Computed values

Calculations on amorphous Si0.64Al0.36O1.56N0.17 with r2SCAN with HSE06's shift (remark: a learned potential made the glass) yield a calculated Tauc optical gap of 6.130 eV and an optical constant n at 633 nm of 1.588.
With r2SCAN+rVV10, we obtain for amorphous Si79Al21 oxynitride with 32% N (remark: a learned potential made the glass) a site-averaged Al Born charge of 2.74 e, a site-averaged N Born charge of -2.13 e, a site-averaged O Born charge of -1.79 e and a site-averaged Si Born charge of 3.20 e.
Calculations on amorphous HfO2-Al2O3-SiO2 (molar ratio 62.4:15.6:22) with r2SCAN meta-GGA (remark: a learned potential made the glass) yield a static relative permittivity of 11.980.
Calculations on amorphous Ge40Se38As22 with r2SCAN+rVV10 (remark: a learned potential made the glass) yield an isochoric specific heat capacity from harmonic phonons at 100 K of 0.223 J/g·K, an isochoric specific heat capacity from harmonic phonons at 150 K of 0.271 J/g·K, an isochoric specific heat capacity from harmonic phonons at 200 K of 0.294 J/g·K, an isochoric specific heat capacity from harmonic phonons at 250 K of 0.306 J/g·K, an isochoric specific heat capacity from harmonic phonons at 300 K of 0.313 J/g·K and an isochoric specific heat capacity from harmonic phonons at 400 K of 0.320 J/g·K.